First-principles data

When a Ga atom (bonded to 4 N at 1.94 to 1.96 Å; 6.3 Å into the GaN from the interface) in a stack of SiO2 on GaN(1-100) is calculated with DFT-HSE06 (remark: one small model of the interface), the ground-state Ga partial charge from intrinsic atomic orbitals is 0.85 e.
We ran DFT-r2SCAN on an O atom (bonded to 2 In and 1 Zn; 2.61 Å from the defect) at interstitial H (charge -1; as H on metal; nearest metals In at 1.8 Å, In at 2.0 Å, Ga at 3.0 Å, Ga at 3.0 Å and In at 3.1 Å) in am-InGaZnO<sub>4</sub> (remark: such values missed their lab check; a learned potential made the glass; usually not the lowest form at this charge; includes a lasting rearrangement of the glass) and found that its ¹⁷O quadrupolar coupling constant C_Q is 5.47 MHz and its asymmetry parameter of the nuclear quadrupole interaction is 0.45.
We ran DFT-r2SCAN on a Zn atom (bonded to 4 O; 3.54 Å from the defect) at an O vacancy (charge 0; the missing O was bonded to 1 Ga and 3 Zn; nearest metals Zn at 1.5 Å, Zn at 1.6 Å, Zn at 1.9 Å, Ga at 2.6 Å and Zn at 3.1 Å) in amorphous oxide with a metal composition of In:Ga:Zn = 1:3:6 (remark: such values missed their lab check; a learned potential made the glass; includes a lasting rearrangement of the glass) and found that its ⁶⁷Zn quadrupole coupling C_Q (eQV_zz/h) is 15.5 MHz and its asymmetry parameter of the nuclear quadrupole interaction is 0.67.
When the Al(CH<sub>3</sub>)<sub>2</sub>Br* fragmentation step giving Al(CH<sub>3</sub>)Br* + CH<sub>3</sub>* on an Al<sub>3</sub>Sc(111) slab with an Al/Sc mixed termination is calculated with RPBE//rev-vdW-DF2, the activation energy from the adsorbed reactant is 0.56 eV and the transition-state level on the energy profile, with the gas-phase reactant as zero is -0.04 eV.
When wurtzite Al0.83Sc0.17N with Lu on 16.7% of the cation sites (stress-free, one quasi-random Al32Sc8Lu8N48 cell) is calculated with r2SCAN+rVV10, the longitudinal acoustic velocity along c (open circuit) is 7.49 km/s.
When interstitial Si in As2Se3 (space group C2/m) (with the pure elements as reservoirs) is calculated with rev-vdW-DF2 with HSE06 band edges (remark: a lower state may be missing; not checked against measurements), the formation energy with the Fermi level at midgap is 0.41 eV and the most stable charge state with the Fermi level at midgap is 2 e.
We ran r2SCAN-D4/SMD//B3LYP-D4 with 12 explicit outer waters on the reaction [Co(H<sub>2</sub>O)<sub>6</sub>]³⁺ + C<sub>2</sub>H<sub>4</sub>NO<sub>2</sub>⁻ ⇌ [Co(C<sub>2</sub>H<sub>4</sub>NO<sub>2</sub>)(H<sub>2</sub>O)<sub>4</sub>]²⁺ + 2 H<sub>2</sub>O in aqueous solution (ligand, in any protonation state: glycinate) (remark: the same calculation in ωB97M-V/SMD missed its lab check; the method's mean absolute error on like measurements is 1.9 log units) and found that its log10 of the association constant at 25 °C is 19.2.
When an antiparallel bilayer of GaSe-type AlS on H-MoTe2 sliding from AbA BaaB to AbA CbbC stacking (anion positions in capital letters, lowest plane first, strained to remove the lattice mismatch) is calculated with DFT (LDA) (remark: not checked against measurements), the in-plane lattice constant is 3.489 Å, the change in the vacuum-to-vacuum electric potential difference, top minus bottom is 48.7 mV, the 2D ferroelectric polarization (half the magnitude of the out-of-plane dipole change per area on switching) is 0.215 pC/m, the sliding barrier (out of AbA BaaB stacking) is 25.44 meV per unit cell, the sliding barrier per area (out of AbA BaaB stacking) is 2.414 meV/Å² and the sliding barrier (out of AbA CbbC stacking) is 4.19 meV per unit cell.
When F atom transfer from adsorbed SiFI to the Si-terminated C54-TiSi<sub>2</sub>(111) surface, leaving SiI* is calculated with r2SCAN+rVV10//rev-vdW-DF2 (remark: not checked against measurements), the surface reaction energy ΔE, each adsorbate in its own cell is 0.31 eV.
When W cluster with 4 atoms on Ir(111) (before reaction with the surface) is calculated with RPBE (remark: the same calculation in r2SCAN+rVV10 missed its lab check), the energy of the heaped or upright form less the flat-lying form is 0.68 eV.
When a Ga atom (bonded to 4 O; 3.93 Å from the defect) (the higher in coupling of 2 such) at an O vacancy holding one H (charge +1; as H on metal; the missing O was bonded to 3 In and 1 Ga; nearest metals Ga at 2.1 Å, In at 2.2 Å, In at 2.3 Å, In at 2.6 Å and Zn at 3.6 Å) in amorphous In-Ga-Zn oxide (In:Ga:Zn = 3:2:1) is calculated with LAK on r2SCAN geometries (remark: such values missed their lab check; a learned potential made the glass), the C_Q (e²qQ/h) of ⁷¹Ga is 28.6 MHz.
When the elementary step *Al(N(CH<sub>3</sub>)<sub>2</sub>)(Me-amd) → *Al(Me-amd) + *N(CH<sub>3</sub>)<sub>2</sub> over Al/Rh-terminated RhAl(110) (Me-amd: N,N'-dimethylacetamidinate) is calculated with optB88-vdW//rev-vdW-DF2 (remark: the same calculation in rev-vdW-DF2 missed its lab check), the activation energy from the adsorbed reactant is 0.93 eV.
When dichlorobis(cyclopentadienyl)hafnium adsorbed on amorphous Ta<sub>2</sub>O<sub>5</sub> with 4.7×10¹⁴ OH/cm² (in-plane cell area 1.27 nm²) is calculated with ωB97M-V//r2SCAN+rVV10 (remark: not checked against measurements; one patch of a glass that a learned potential made; the slab has a lower form), the molecular adsorption energy (negative if bound) is -1.60 eV.
We ran scalar-relativistic r2SCAN on the As + I system (two neutral atoms in free space) (lowest state found, V(r)/(Z_1Z_2e²/4πε_0r)) (remark: not checked against measurements) and found that its screening function Φ(R = 1.3 Å) is 0.00310, its screening function Φ(R = 1.4 Å) is 0.00223, its screening function Φ(R = 1.5 Å) is 0.00157, its screening function Φ(R = 1.6 Å) is 0.00106, its screening function Φ(R = 1.8 Å) is 0.000392 and its screening function Φ(R = 2 Å) is 2.78e-05.
We ran PBEsol ΔSCF on r2SCAN+rVV10 geometries on a Cl atom (bonded to Mo) of intact adsorbed MoCl5 on clean Cu(111) (adsorbate coverage of 1.14 per nm²) (remark: its lab check passed, but had no case like this; a charge-transfer final state, so the main line may lie higher; may include a change of magnetic state) and found that its E<sub>B</sub>(Cl 2p3/2) (E<sub>F</sub> = 0, calibrated to one experimental line) is 197.44 eV.
We ran rev-vdW-DF2 on Mo_Ir in IrSi(011) (Si-terminated, site depth 0.8 Å) (crystal axes b, a, c in order of increasing length) (remark: this method missed its lab check on pure metals) and found that its substitutional energy of Mo at the Ir site (μ_Mo and μ_Ir from the pure solids) is 1.47 eV and its segregation energy ΔE<sub>seg</sub> referenced to a like site 3.5 Å beneath the surface (negative values favour this site) is 0.19 eV.
We ran TASK on r2SCAN geometries on Ge-substituted beta-Ga<sub>2</sub>O<sub>3</sub> (C2/m, Ga-site fraction 1.67%, dopant concentration 6.3×10²⁰ cm⁻³) (periodic supercell, dopant charge state q = 0, site next to 4 O, undoped r2SCAN cell parameters, site point group m, SOC not included) (remark: not checked against measurements; another form is close in energy, and other methods may prefer it) and found that its rigid-band E<sub>F</sub> − E<sub>CBM</sub> of the pure host at equal electron concentration is 0.773 eV and its density of states at E<sub>F</sub> with the host bands unperturbed and E<sub>F</sub> shifted to give the same electron concentration is 1.4e+21 per eV per cm³.
When the CsCl-type NiAl(110) / one sheet of graphene / CsCl-type NiAl(110) junction (listed from the bottom up, matched at 8:18:8 surface cells, strained by up to 1.4%, close-packed rows parallel, taking the sheet's zigzag rows) is calculated with r2SCAN + Landauer transport (remark: this method missed its lab check on sharp joins of pure metals; an idealized interface; a lower structure may exist), the specific resistance (resistance × area) is 33.7 fΩ m², the electron reflection coefficient R (mean) is 97.2 % and the Landauer conductance divided by cross-sectional area is 0.02880 ×10¹⁵ S/m².
We ran RPBE + Boltzmann transport on LiRhGa2 (space group Fm-3m) (remark: the same calculation in r2SCAN missed its lab check) and found that its electron mean free path λ at 295 K, from the ρλ product and the phonon-limited resistivity is 3.79 nm and its current-weighted electron MFP at 295 K is 4.07 nm.
When the reaction MoCl3* → MoCl2* + Cl* (further dissociation; following MoCl5 → MoCl4* + Cl* and then MoCl4* → MoCl3* + Cl*; the grafted Mo is bonded to four Ru of the surface) on clean Ru(0001) (in-plane supercell area 1.01 nm²) is calculated with r2SCAN+rVV10 (remark: other bonds change too), the TS bond length of the Mo–Cl bond that is cleaved is 2.89 Å and the minimum possible magnitude of the imaginary frequency at the saddle point is 90 cm⁻¹.
We ran DFT-r2SCAN on a N-vacancy complex in diamond cubic silicon (space group Fd-3m) (spin state with total moment 0 μB for defect charge +1 and 1 μB for defect charge 0) (remark: such energies were too low in their lab check) and found that its vertical emission energy for recombination of a conduction band electron with the defect in charge state +1 is 0.55 eV and its vertical optical ionization energy, hole to the valence band, initial charge state +1 is 0.23 eV.
We ran LAK on r2SCAN geometries on the O atom (of those within 4 Å) whose 1s level changes most at an O vacancy (charge +2) in amorphous indium gallium oxide with an atomic In:Ga ratio of 1:2 (remark: such values missed their lab check; a learned potential made the glass; some sites include a lasting rearrangement of the glass) and found that its mean magnitude of the ¹⁷O quadrupolar coupling constant C_Q over 8 sites is 4.15 MHz, its lowest absolute value of C_Q(¹⁷O) across 8 sites is 0.66 MHz, its unsigned ¹⁷O QCC (C_Q), max. over 8 sites is 6.40 MHz, its site-to-site variation in the absolute ¹⁷O quadrupole coupling constant C_Q (1σ, 8 sites) is 2.14 MHz, its average absolute ¹⁷O quadrupole coupling constant C_Q for the 3 sites where O is bonded to 2 In and 2 Ga is 1.80 MHz and its average absolute ¹⁷O quadrupole coupling constant C_Q for the 3 sites where O is bonded to 1 In and 2 Ga is 5.31 MHz.
We ran ωB97M-V/SMD//B3LYP-D4 on the etch reaction of SiH<sub>2</sub>(SiH<sub>3</sub>)-SiH<sub>3</sub> with HF + HCl (silicon cluster model, Si-Si bond breaking, aqueous) (3 more waters included explicitly, 1 mol dm⁻³ etchant with its components already associated, proceeds directly with no adduct) (remark: this method missed its lab check) and found that its electronic energy of the transition state relative to the separated reactants (Si-F forms, Si-Si breaks and 3 H transfers) is 77.9 kJ/mol and its E<sub>el</sub>(product complex) − E<sub>el</sub>(separated reactants) is -115.7 kJ mol⁻¹.
When Pca2₁ Hf<sub>0.5</sub>Zr<sub>0.5</sub>O<sub>2</sub> with 6.25% Fe on cation sites, compensated by vacancies on 1.56% of O sites (fully relaxed at zero stress, one Hf<sub>15</sub>Zr<sub>15</sub>Fe<sub>2</sub>O<sub>63</sub> special quasirandom structure, uniform switching path that exchanges the polar and spacer layers) is calculated with DFT-r2SCAN (remark: not checked against measurements; another path to the same state is lower), the ferroelectric switching barrier is 63.0 meV per formula unit.
When a perovskite cell of 4 SrTiO<sub>3</sub> units with 1 of its titanium atoms replaced by zirconium (epitaxial (001) film, +1% in-plane biaxial strain, P1 symmetry, axes a<sub>pc</sub> ≤ b<sub>pc</sub>) is calculated with DFT-PBEsol (remark: the same calculation in PBEsol on the r2SCAN+rVV10 structure missed its lab check; for one orientation of the dopants), the optical dielectric constant ε<sub>opt</sub> (E ∥ a) is 5.45, the electronic dielectric constant ε<sub>∞</sub> along b is 5.44 and the electronic (ion-clamped) permittivity along c is 5.49.
When polar orthorhombic (Pca21) Hf0.5Zr0.5O2 (clamped to the polar phase's (111) plane at +2% biaxial strain, in its own lowest orientation, one quasi-random Hf16Zr16O64 cell) is calculated with HSE06 on r2SCAN+rVV10 geometries (remark: not checked against measurements), the calculated bandgap energy is 5.65 eV.
When Sb on the Mg site in rocksalt magnesium oxide is calculated with DFT-HSE06, the d<sub>min</sub>(Sb–O), q = -1 is 2.20 Å and the off-center displacement of Sb (charge state -1) is 0.42 Å.
We ran CCSD(T)//ωB97X-D3(BJ) on the removal of one oxygen atom from an isolated In(O)H molecule to leave InH (remark: not checked against measurements) and found that its 0 K bond dissociation energy is 3.42 eV.
When Pca2₁ HfO<sub>2</sub> with 3.12% Sr on cation sites, compensated by vacancies on 1.56% of O sites ((111) thin film, in-plane biaxial strain -3%, one Hf<sub>31</sub>SrO<sub>63</sub> quasirandom supercell, homogeneous ferroelectric switching along the Pbcm path in which O²⁻ penetrates the cation planes) is calculated with DFT-PBEsol (remark: the same calculation in r2SCAN+rVV10 missed its lab check; real films switch at far lower fields), the homogeneous-switching coercive field from the path's steepest slope, forward is 17.3 MV/cm and the intrinsic coercive field from the maximum slope of the switching path, backward is 21.8 MV/cm.
We ran rev-vdW-DF2//r2SCAN+rVV10 on the reaction Ru(tmm)(CO)3 → Ru(tmm)(CO)2* + CO* (Ru(tmm)(CO)3 = tricarbonyl(trimethylenemethane)ruthenium) at a full inhibitor layer of (dimethylamino)trimethylsilane (bound by SiMe3(NMe2) → SiC5H14N* + ½ H2; 1.8 per nm²), less one molecule per cell, on clean Pt(111) (in-plane cell area 1.67 nm²) (remark: not checked against measurements) and found that its apparent barrier (transition state vs. separated reactants) is -3.13 eV, its activation energy from the adsorbed state is 0.30 eV, its increase in TS energy caused by the inhibitor, relative to the uninhibited surface, each at its best site is -0.13 eV and its adsorbed-product state energy with respect to the isolated reactants is -3.43 eV.
When fluorine substituting for oxygen in amorphous indium gallium zinc oxide (In:Ga:Zn = 2:1:1) (at an O position whose bonds measured 1.91 and 1.95 Å to Zn and 2.18 and 2.28 Å to In before the defect was created) is calculated with HSE06 (relaxed in HSE06) (remark: a learned potential made the glass; not checked against measurements; one site in one model), the ΔE<sub>rxn</sub> of O vacancy filling (½F<sub>2</sub> reference, charge 0 → +1, E<sub>F</sub> = E<sub>C</sub>, negative when favored) is -4.72 eV and the ΔE<sub>rxn</sub> of O vacancy filling (½F<sub>2</sub> reference, charge +2 → +1, E<sub>F</sub> = E<sub>C</sub>, negative when favored) is -4.57 eV.
We ran r2SCAN+rVV10 on one triplet O2 molecule in borophosphosilicate glass with three B and two P to 14 Si (modelled as Si28B6P4O75) (at one cell's bottleneck, in a ring of 5 Si, 1 B, 1 P and 7 O atoms, centred 1.99 Å from the nearest atom of the undisturbed glass, closest contact O to O 2.50 Å) (remark: the glass is a bond-switching model; the search can miss sites where the gas takes an electron or reacts) and found that its site-to-site jump distance across the barrier is 4.5 Å, its maximum net displacement of a glass atom in the jump over the barrier is 0.3 Å, its diffusion barrier of that individual hop from its less stable site, with coarser settings is 0.29 eV and its activation energy for that single hop out of the deeper well (coarser computational settings) is 0.70 eV.